DD-PBE0 on HSE06 geometries predicts that an oxygen dopant on a nitrogen site (ON) in aluminium nitride (AlN) (charge 0, spin 1/2, about Cs symmetry, nucleus: Al with 1 O at 1.85 Å and 3 N at 1.86 to 1.89 Å, 3.21 Å from the atom with the most spin) (remark: this charge is never the stable one) has a ²⁷Al CQ of 8.64 MHz and a net spin within the atom's Voronoi cell of 0.011 electrons. RPBE-D3//r2SCAN+rVV10 gives SiH2(NHtBu)2 adsorbed on bare α-Al2O3(0001) (adsorbed as the whole molecule, 0.73 per square nanometre) (remark: not checked against measurements; partly dissociated, with a bond stretched by over 18%; a bond of the surface opens) an adsorption energy E_ads (negative = exothermic) of -3.07 eV. HISS gives a cobalt dopant on a zirconium site (CoZr) in monoclinic zirconium(IV) oxide (P21/c) (M_tot = 4 μ_B at q = -1, M_tot = 3 μ_B at q = -2) (remark: the host also self-traps holes; such values missed their lab check) a free-to-bound emission linewidth at 0 K (hole capture in charge state -2) of 0.54 eV. transition-state theory on r2SCAN+rVV10 gives the reaction Mo(CO)6 → Mo(CO)5* + CO* at a full inhibitor layer of 1,2,4-triazole (bound by triazole → C2H3N3*; 2.6 per nm²) on bare Mo(110) (1.54 nm² cell, gas at 10 Pa) (remark: not checked against measurements; from a constrained structure, not a true saddle; the inhibitors move aside, over an unknown barrier; the top may be a constrained point on the way into the layer; with estimated vibrations) an Ea(from adsorbed state, 250 °C) in the Arrhenius rate law of 0.08 eV, a log₁₀ of the Arrhenius prefactor for the surface reaction starting from the adsorbed state, in s⁻¹, at 250 °C of 10.8, a decadic logarithm of the rate coefficient in s⁻¹ for reaction out of the adsorbed state at 250 °C of 10.0 and a log10 of the probability of reaction per gas-surface collision at 250 °C of -1.4. PBE0-D3(BJ)/SMD//B3LYP-D4 gives neutral hydrolysis of the Si–O bond in the Hf silicate model cluster Si(OH)3-OHf(OH)3 in water (+3 explicit H2O, pure H2O, associative, not the lowest path found) (remark: this method missed its lab check; the metal has fewer neighbors than in many solids, so may react far more easily than its film; the metal may hold too few waters; forms with a further bridge, which can be much lower, were left out) a Gibbs free energy barrier at 25 °C (largest rise from the reactants or any preceding minimum) of 90.7 kJ mol⁻¹. DD-r2SCAN gives N on O's site next to interstitial H in monoclinic HfO2 (P21/c) (on the O site with 3 Hf neighbours at a mean 2.08 Å, net spin 1 μB at charge +3 and 0 μB at charge +2, in a metastable form at charge +3) (remark: it has rearranged away from the named sites; one charge is never the lowest (negative U); the pair isn't bound at some charges; the host also self-traps holes; such values missed their lab check) a Franck-Condon photoionization energy for hole release from charge +3 of 2.47 eV. r2SCAN on r2SCAN+rVV10 geometries gives the reaction Si-O + H2O → Si-OH + H-O of one molecule with one Si-O bond in low-density amorphous SiO2 (one 1.63 Å bond screened for low saddle-point and product energies, nearest neighbours 4 O for the attacked Si and 2 Si for the leaving O, whose bond angle is 160°) (remark: barely checked against measurements; the glass is a bond-switching model; probably about 0.2 eV too low, to judge by coupled cluster on molecules) a transition state energy ETS (referenced to the free gas and pristine glass) of 0.62 eV and an activation energy relative to the molecule's lowest-energy state next to the bond of 1.01 eV. HSE06 on r2SCAN geometries predicts that a Zn atom (bonded to 4 O; 3.32 Å from the defect) at an O vacancy holding one H (charge +1; as H on metal; the missing O was bonded to 1 In and 3 Zn; nearest metals Zn at 1.9 Å, Zn at 2.0 Å, In at 2.0 Å, Zn at 2.8 Å and Zn at 3.3 Å) in InGaZnO4 with an amorphous structure (remark: such values missed their lab check; a learned potential made the glass; includes a lasting rearrangement of the glass) has a nuclear quadrupole coupling constant C_Q of ⁶⁷Zn of 29.6 MHz. detailed balance with unit sticking on optB88-vdW//rev-vdW-DF2 predicts that SiBr3CH3 on Si-terminated C54-TiSi2(111) (remark: the same calculation in rev-vdW-DF2 missed its lab check on binding energies) has a desorption rate constant at 200 °C, log10(k/s⁻¹) of 11.2, a desorption rate constant at 300 °C, log10(k/s⁻¹) of 12.1 and a desorption rate constant at 400 °C, log10(k/s⁻¹) of 12.7. RPBE ΔSCF on r2SCAN+rVV10 geometries predicts that a surface Rh atom (bonded to 9 Rh, and to Al of the adsorbate; level with the adsorbate-free surface's top heavy atom) beside intact adsorbed AlMe3 on adsorbate-free Rh(111) (coverage = 1.01/nm2) (remark: its lab check passed, but had no case like this) has a Rh 3d5/2 core-level binding energy relative to EF (calibrated against one experimental peak) of 306.80 eV and a Rh 3d5/2 relative binding energy (substrate line set to zero) of -0.42 eV. RPBE//r2SCAN+rVV10 predicts that the reaction Hf(Me2amd)* + F* + H(Me2amd)(g) → Hf(Me2amd)2* + HF(g) (Me2amd = N,N'-dimethylacetamidinate) at a top Hf atom (originally bonded to already come out onto the surface, 6.3 Å from its site, and has 6 F) on fluorinated (-111) surface of monoclinic HfO2 with 18.3 F atoms per nm² (after surface restructuring, in a cell of 1.31 nm²) (remark: not checked against measurements; includes a rearrangement of the surface; the surface has many rebuilt forms, and lower ones may exist; the surface is metastable, as it has a lower form) has an energy change on ligand uptake of 0.05 eV. optB88-vdW//r2SCAN+rVV10 predicts that the reaction N-H* + HfCp(NMe2)3 → N-Hf(C5H5)(NMe2)2* + HNMe2 (HfCp(NMe2)3 = (cyclopentadienyl)tris(dimethylamido)hafnium) at a full inhibitor layer of acetic acid (bound by AcOH + NH2* → C2H3O2* + NH3; 4.3 per nm²) on non-crystalline Si3N4 with 4.3 surface NH2 and 4.3 surface NH per square nanometer (1.16 nm² supercell) (remark: not checked against measurements; from a constrained structure, not a true saddle; its edge-sharing tetrahedra may be unusually reactive; one patch of a glass that a learned potential made; the slab has a lower form) has a TS energy relative to separated reactants of 1.00 eV, an activation energy from the adsorbed state of 2.14 eV and a transition-state destabilization by the inhibitor (positive if raised), inhibited minus uninhibited surface at their respective best sites of 1.61 eV.